DFT results

Formula & Case & Theory & Remark & ¹⁷O quadrupolar coupling constant C_Q [MHz] & Quadrupolar asymmetry \\
\hline
amorphous InGaZnO$_{4}$ (a-InGaZnO$_{4}$) & O atom (bonded to 1 In, 1 Ga and 1 Zn; 2.57 Å from the defect) at an O vacancy holding two H (charge +2; as one H on metal and a hydroxyl; the missing O was bonded to 2 Ga and 1 Zn; nearest metals Ga at 1.8 Å, Ga at 1.9 Å, Zn at 2.5 Å, Zn at 3.9 Å and Ga at 3.9 Å) & r2SCAN meta-GGA & such values missed their lab check; a learned potential made the glass & 5.04 & 0.30 \\